trigonal Al2Fe3Si [P-3m1], under biaxial strain of -1% in the (0001) plane
functional: r2SCAN
net spin moment: 0.2 Bohr magnetons per atom

monoclinic Br8C10N2 [P2_1/c]
functional: rVV10
lowest optical phonon frequency at Γ (imaginary shown as negative): 16.53 cm⁻¹